Calculated properties

- the reaction Mo(N(CH3)2)4* → Mo(N(CH3)2)3* + N(CH3)2* on Mo(110) precovered with 3.4 N(CH3)2 per nm², 1.75 nm² cell: rev-vdW-DF2 (remark: this method missed its lab check on clean surfaces' barriers) activation barrier from the adsorbed reactant 0.38 eV, energy of the transition state relative to the gas-phase reactant -0.48 eV, energy of the transition state less that on the clean surface, both relative to the gas 3.48 eV
- surface reaction CH2C(CH2)CO_ads → CH2CCH2_ads + CO_ads over Ru(10-11): RPBE//rev-vdW-DF2 activation barrier from the adsorbed reactant 0.27 eV